Computed values

DD-PBE0 on HSE06 geometries run on monoclinic hafnium oxide, Ti_Hf-Li_i complex, charge -1, spin 1, about C1 symmetry, nucleus: O with 1 Li at 2.14 Å, 3 Hf at 2.16 to 2.22 Å and 1 Ti at 2.29 Å, 2.29 Å from the atom with the most spin finished: isotropic ¹⁷O hyperfine coupling a = 0.98 MHz, axial ¹⁷O hyperfine coupling b (A∥ = a + 2b) = -0.81 MHz, quadrupole coupling eQVzz/h of ¹⁷O = 0.78 MHz, net spin on the atom (in its Voronoi cell) = 0.028 electrons